ZrTiSe$_{2}$Te$_{2}$ [Pm, No. 6] was studied in PBE+D3(BJ), where its average spacing between adjacent layers equals 6.275 Å. Within PBE+D3(BJ), a sheet of AuBr [P42/ncm] (3 layers) is found to have an average spacing between adjacent layers of 6.216 Å. A two-dimensional (2D) nanosheet of SnCuO$_{2}$ [P4mm, No. 99] (N = 2 layers) was studied in PBE+D3(BJ) (remark: doubtful), where its average spacing between adjacent layers equals 4.374 Å. NbWS$_{4}$ [Cm, No. 8] was studied in PBE+D3(BJ), where its average spacing between adjacent layers equals 5.880 Å. Within r2SCAN+D3(BJ), In$_{3}$GaTe$_{4}$ [Pm, No. 6] is found to have an average spacing between adjacent layers of 8.792 Å. Within PBE+D3(BJ), AlGaCl$_{6}$ [C2, No. 5] is found to have an average spacing between adjacent layers of 5.870 Å. Within PBE+D3(BJ), W$_{2}$Se$_{3}$S [Cm, No. 8] is found to have an average spacing between adjacent layers of 6.332 Å. MoSSe [Pm] was studied in PBE+D3(BJ), where its average spacing between adjacent layers equals 6.207 Å. Within PBE+D3(BJ), W$_{2}$Se$_{3}$Te [P2$_{1}$/m, No. 11] is found to have an average spacing between adjacent layers of 6.562 Å. MnP$_{2}$SnS$_{6}$ [C2, No. 5] was studied in rev-vdW-DF2, where its average spacing between adjacent layers equals 6.472 Å. Within PBE+D3(BJ), Sb₄SSeTe₄ [C2/m, No. 12] is found to have an average spacing between adjacent layers of 9.708 Å. Within r2SCAN+D3(BJ), WMoS$_{3}$Se [Cm, No. 8] is found to have an average spacing between adjacent layers of 6.268 Å.